Calculated properties

FrAuS (Cmcm) by HSE -> calculated electronic band gap 2.6 eV
Sc6CuIn2 (P-62m) by r²SCAN -> ρλ figure of merit along the worst transport axis 78.0 ×10⁻¹⁶ Ω m², current spin polarization 14 %
Sc4AlC2Sb (P-6m2) by r²SCAN -> reflectance at 450 nm 40 %, reflectance at 550 nm 49 %, reflectance at 633 nm 54 %, reflectance at 650 nm 55 %
SrScTiPt2 (I-4m2) by r²SCAN -> 11 component of the elastic stiffness tensor in Voigt notation 137 GPa, 12 component of the elastic stiffness tensor in Voigt notation 80.4 GPa, 13 component of the elastic stiffness tensor in Voigt notation 74.6 GPa, 33 component of the elastic stiffness tensor in Voigt notation 124 GPa, 44 component of the elastic stiffness tensor in Voigt notation 30.8 GPa, 66 component of the elastic stiffness tensor in Voigt notation 39.7 GPa
TiCoRhSn (F-43m) by r²SCAN -> saturation magnetization 0.39 T, spin polarization ratio at the Fermi level 100 %
Y8AuIn3 (P6_3mc) by r²SCAN -> calculated electronic band gap 0.0 eV
MgFe22B6 (Fm-3m) by r²SCAN -> Fe 3d PDOS at EF (states/eV/Fe atom) 0.66, B 2p PDOS at EF (states/eV/B atom) 0.22
Ti2FePdBi2 (I-42d) by r²SCAN -> average volume per atom 20 Å3/atom